DFT results

Bi2 Ca1 Ge1 O6 in R3 was studied in QSGW, where its strong-absorption edge at α = 10 × 10⁴ cm⁻¹ equals 5.116 eV, its reflectance R at λ = 589 nm equals 14.09 %, its n(589 nm) equals 2.202, its extinction coefficient at 589 nm equals 0.000, its n(193 nm) equals 2.948 and its extinction coefficient at 193 nm equals 0.886.

Fe1 Sc2 Sn2 Tl4 in I4/mmm was studied in PBEsol (remark: without LO-TO splitting), where its highest-frequency Γ mode without LO–TO splitting equals 202 cm^-1.

Within r2SCAN, Cd1 Pb5 Se1 Te5 in P3m1 (-2.4% biaxial strain parallel to (0001)) is found to have a cell volume per atom of 32 A^3/atom.

Within SOGGA11, Cr1 Ge1 Mn2 S6 in R3 (remark: doubtful: it includes the strain energy of another functional's geometry) is found to have a ΔHf of -0.4 eV/atom.

Within Hartree-Fock, NiMoO4 in Cmcm (spins parallel) is found to have a computed E_gap of 13.2 eV. Experimentally, NiMoO4 (C2/m) has a band gap of 2.2 eV.

MgAl2O4 in Cmcm was studied in LDA, where its ΔHf equals -3.4 eV/atom. Measurements on MgAl2O4 (spinel, Fd-3m) find a formation enthalpy of -549.5 kcal/mol (298.15 K, activity-corrected Al-Mg melt equilibrium).

A two-dimensional crystal of S2 Sn1 (biaxial strain ε∥ = -2.4%) was studied in PBEsol, where its CBM depth below vacuum equals 5.1 eV.

Ca2PtNi3 in R-3m was studied in r2SCAN, where its elastic stiffness coefficient c33 equals 194.2 GPa, its elastic stiffness coefficient c44 equals 50.80 GPa, its Poisson's ratio from the Hill-averaged bulk and shear moduli equals 0.308, its polycrystalline longitudinal elastic wave velocity vl equals 4.816 km s⁻¹, its vt (polycrystal) equals 2.535 km s⁻¹ and its ΘD (elastic) equals 335.5 K.

Within r2SCAN+D3(BJ), C5H3Cl2HgI2As in C2/c is found to have a cell volume per atom of 22 A^3/atom.

Within r2SCAN, Hf1 O3 Pb1 in P4mm is found to have a ΔHf of -2.9 eV/atom.

Within PET-OMAD-S (machine-learned potential), gamma-Cu9In4 (external pressure of 10 GPa) is found to have a min. optical phonon freq. at Γ (imag. as negative) of 29.99 cm^-1.

Within PBEsol, Ag1 B1 C4 N3 P1 in R3m (uniaxial strain ε = -1.2% along [11-20]) (remark: doubtful) is found to have an electron band mass of 3.21 m₀.

Within optB88-vdW, C12H20CoN2O12 in C2/m is found to have a maximum site-projected spin moment of 2.661 μB.

Within SevenNet-0 (machine-learned potential), RbZrBr3 in P63/mmc is found to have a cell volume per atom of 34 A^3/atom.

C6H6BIO2 in P-1 was studied in HSE06+D3, where its electron band mass equals 1.74 m₀.

Ni1 Pd1 Sn8 in C222 was studied in HSE06 (remark: doubtful: it includes the strain energy of another functional's geometry), where its ΔHf equals -0.2 eV/atom.

Within r2SCAN, Co1 Ru2 in Cmcm is found to have a ΘD (elastic) of 554.7 K.

Within r2SCAN, Au1 In1 O2 in P6_3/mmc (lattice fixed to that of AuBiO2) is found to have an electronic density of states near the Fermi level (within about 0.2 eV) of 0.260 states/eV per atom.

In1 Pt2 U1 in I4/mmm (+3% biaxial strain parallel to (001)) was studied in MACE-MPA-0 (machine-learned potential), where its E(ε) − E(0) equals 17.86 meV per atom and its mean biaxial stress (tension positive) equals 4.509 GPa.

Within r2SCAN+D3(BJ), C2H6Cl2SO in P2_1 (external pressure of 4 GPa) (remark: without LO-TO splitting) is found to have a highest-frequency Γ mode without LO–TO splitting of 3224 cm^-1.

Hf2 Te6 Ti1 in C2/m was studied in SOGGA (remark: doubtful: it includes the strain energy of another functional's geometry), where its ΔHf equals -0.7 eV/atom.

Within HSE12, pyrite-type SiN2 (uniaxial strain ε = +1.2% along [001]) is found to have a computed smallest valence-to-conduction band gap at the same k-point of 7.804 eV.

S4 Sn1 W1 in Pmmn was studied in r2SCAN+D3(BJ), where its lattice constant a equals 3.362 angstrom, its b lattice parameter equals 11.93 angstrom, its cell length c equals 6.236 angstrom, its calculated density equals 5.718 g/cm³ and its mean NN distance equals 2.443 angstrom.

Within HSE06, β-NaC2N3 (lattice fixed to that of AgC2N3) is found to have a computed E_gap of 5.4 eV.